Calculations on farringtonite (Mg3(PO4)2) with r2SCAN yield a single-axis rms displacement u_rms (Mg, 298 K) of 0.081 Å, a single-axis rms displacement u_rms (P, 298 K) of 0.068 Å and a single-axis rms displacement u_rms (O, 298 K) of 0.088 Å.
Calculations on NiIr7 (#225) with r2SCAN yield a single-axis rms displacement u_rms (Ni, 298 K) of 0.065 Å and a single-axis rms displacement u_rms (Ir, 298 K) of 0.050 Å.
Calculations on Tb2Ni2Al (Immm) with r2SCAN yield a single-axis rms displacement u_rms (Tb, 298 K) of 0.090 Å, a single-axis rms displacement u_rms (Ni, 298 K) of 0.098 Å and a single-axis rms displacement u_rms (Al, 298 K) of 0.086 Å.
Calculations on K2LiVO4 (#12) with r2SCAN yield a single-axis rms displacement u_rms (K, 298 K) of 0.135 Å, a single-axis rms displacement u_rms (Li, 298 K) of 0.121 Å, a single-axis rms displacement u_rms (V, 298 K) of 0.092 Å and a single-axis rms displacement u_rms (O, 298 K) of 0.132 Å.
Calculations on Li2EuSiO4 (#152) with r2SCAN yield a single-axis rms displacement u_rms (Li, 298 K) of 0.100 Å, a single-axis rms displacement u_rms (Eu, 298 K) of 0.077 Å, a single-axis rms displacement u_rms (Si, 298 K) of 0.064 Å and a single-axis rms displacement u_rms (O, 298 K) of 0.082 Å.
With r2SCAN, we obtain for zircon-type LuVO4 (#141) a single-axis rms displacement u_rms (Lu, 298 K) of 0.068 Å, a single-axis rms displacement u_rms (V, 298 K) of 0.065 Å and a single-axis rms displacement u_rms (O, 298 K) of 0.094 Å.
With r2SCAN, we obtain for MgZnSeS (P3m1) a single-axis rms displacement u_rms (Mg, 298 K) of 0.114 Å, a single-axis rms displacement u_rms (Zn, 298 K) of 0.114 Å, a single-axis rms displacement u_rms (Se, 298 K) of 0.101 Å and a single-axis rms displacement u_rms (S, 298 K) of 0.104 Å.
Calculations on Rb2AgF5 (#123) with r2SCAN yield a single-axis rms displacement u_rms (Rb, 298 K) of 0.171 Å, a single-axis rms displacement u_rms (Ag, 298 K) of 0.108 Å and a single-axis rms displacement u_rms (F, 298 K) of 0.166 Å.
With r2SCAN+rVV10, we obtain for SrAt2 (#164) a single-axis rms displacement u_rms (Sr, 298 K) of 0.176 Å and a single-axis rms displacement u_rms (At, 298 K) of 0.178 Å.
Calculations on α-MnAs (#194) with r2SCAN yield a single-axis rms displacement u_rms (Mn, 298 K) of 0.088 Å and a single-axis rms displacement u_rms (As, 298 K) of 0.085 Å.
Calculations on Rb2IrF6 (P-3m1) with r2SCAN yield a single-axis rms displacement u_rms (Rb, 298 K) of 0.139 Å, a single-axis rms displacement u_rms (Ir, 298 K) of 0.109 Å and a single-axis rms displacement u_rms (F, 298 K) of 0.152 Å.
Calculations on Y5ScN6 (#12) with r2SCAN yield a single-axis rms displacement u_rms (Y, 298 K) of 0.058 Å, a single-axis rms displacement u_rms (Sc, 298 K) of 0.075 Å and a single-axis rms displacement u_rms (N, 298 K) of 0.072 Å.